Calculated properties

C5H3Br2N (Fmm2, No. 42); r²SCAN+D3(BJ); formation energy per atom: -0.04 eV/atom
Hf2FeCu3Al2 (P3m1); PBEsol; formation energy per atom: -0.31 eV/atom
BaLi2GeS4 (P-421m, No. 113); r2SCAN; formation energy per atom: -1.05 eV/atom
SnGeC4 (P-3m1); MS1; formation energy per atom: 0.67 eV/atom
1T-CrS2; rev-vdW-DF2; formation energy per atom: -0.69 eV/atom
B2 CoFe (Pm-3m); mBEEF; formation energy per atom: -0.27 eV/atom
TiCoPtAl (F-43m, No. 216); SCAN; formation energy per atom: -1.11 eV/atom
Ge2SnSiO8 (Pmmm, No. 47); MACE-MPA-0+D3(BJ) (machine-learned potential); formation energy per atom: -2.07 eV/atom
Mg2AgAuSe4 (Cmmm, No. 65); PBEsol; formation energy per atom: -0.54 eV/atom
RuNiCu9Al (P3m1, No. 156); BLYP (remark: doubtful: it includes the strain energy of another functional's geometry); formation energy per atom: 0.09 eV/atom
Zr2Ir2GaAl (P-6m2, No. 187); RPA@r²SCAN; formation energy per atom: -0.80 eV/atom
Be2Si2P3Bi (C2, No. 5); HSE06; formation energy per atom: -0.19 eV/atom
In7NAs3P3 (R3m, No. 160); MACE-MPA-0 (machine-learned potential); formation energy per atom: -0.11 eV/atom
MgZrPt (P-62m, No. 189); r2SCAN; formation energy per atom: -0.82 eV/atom
zircon ScVO4; AM05 (remark: doubtful: it includes the strain energy of another functional's geometry); formation energy per atom: -2.88 eV/atom
V2CrN (P63/mmc, No. 194); HSE06 (remark: doubtful: it includes the strain energy of another functional's geometry); formation energy per atom: -0.22 eV/atom
YPd5Se (P4/mmm); BEEF-vdW; formation energy per atom: -0.58 eV/atom
Ti2SiSbTe2 (P-4m2, No. 115); HSE06+D3(BJ); formation energy per atom: -0.66 eV/atom
Y5Te7 (C2/m, No. 12); MACE-MPA-0 (machine-learned potential); formation energy per atom: -1.43 eV/atom
AuSi2 (Pbca, No. 61); SG4; formation energy per atom: -0.03 eV/atom
Ge2Se3 (Pnma, No. 62); rev-vdW-DF2; formation energy per atom: -0.17 eV/atom
MoHf2Se3Te3 (P3m1, No. 156); HSE06 (remark: doubtful: it includes the strain energy of another functional's geometry); formation energy per atom: -0.93 eV/atom
MgCdHg2Se4 (P3m1, No. 156); SOGGA; formation energy per atom: -0.50 eV/atom
K2Se5 (C2/m, No. 12); PBEsol; formation energy per atom: -0.59 eV/atom